Simulation summary

Compound & Symmetry & Case & Theory & Remark & Directionally averaged hole effective mass (harmonic mean) [m₀] \\
\hline
In2B3N5 & I-4m2 & at 2 GPa & DFT-PBEsol & doubtful & 0.412 \\